Formula; Space group; Case; Method; Remark; Result
NiPSe2S; -; sheet; r²SCAN; not the ground state; E_vac − E_VBM 5.36 eV
Ru₃LaSi₂; P6/mmm; Si-site Ga, 25% Ga-doped; GGA-PBE; -; DOS within ~0.4 eV of EF 0.910 states/eV per atom
Zn₄AuY; P6/mmm; -; r2SCAN+rVV10; -; DOS within ~0.2 eV of EF 0.356 states/eV per atom
D011 Al₃Ni; -; (010) surface, 11.1 Å thick film; GGA-PBEsol; -; DOS within ~0.2 eV of EF 0.361 states/eV per atom
WTaSe3Te; P3m1; -; LDA; doubtful; DOS within ~0.4 eV of EF 0.421 states/eV per atom
MgIn2S4; I41/amd; Ag substituting for Mg, 1 in 4; r²SCAN; -; substitution energy E_sub 3.75 eV
Na6MnCl8; Fm-3m; -; RPBE; -; magnetic moment 0.33 Bohr magnetons per atom
cubic NiAs₂; -; -; r²SCAN; -; "DOS within ~0.4 eV of EF 0.227 states/eV per atom; Hill shear modulus 74.76 GPa; VRH-averaged elastic modulus E 187.4 GPa; stiffness matrix element C11 279.4 GPa; stiffness matrix element C12 50.11 GPa; stiffness matrix element C44 55.78 GPa"